{"formula": "amorphous indium-zinc oxide (1:2 In:Zn)", "case": "O atom (bonded to 1 In and 3 Zn; 2.91 Å from the defect) at interstitial H (charge -1; as H on metal; nearest metals Zn at 1.8 Å, In at 1.9 Å, In at 2.3 Å, Zn at 2.8 Å and Zn at 3.2 Å)", "xc": "LAK on r²SCAN geometries", "remark": "such values missed their lab check; a learned potential made the glass; usually not the lowest form at this charge; includes a lasting rearrangement of the glass", "C_Q(¹⁷O) [MHz]": -1.38}
{"formula": "HfN", "sg": "No. 225", "case": "freestanding 2.99-nm-thick (111)-oriented thin film, 23-atomic-layer slab with two Hf-terminated surfaces", "xc": "RPBE on rescaled r²SCAN geometries", "remark": "not checked against measurements", "energy per atom relative to the bulk crystal at 0 K (excess atoms referenced to Hf metal) [eV per atom]": 0.087, "surface energy per nominal area at 0 K (excess atoms referenced to Hf metal) [J m-2]": 1.78}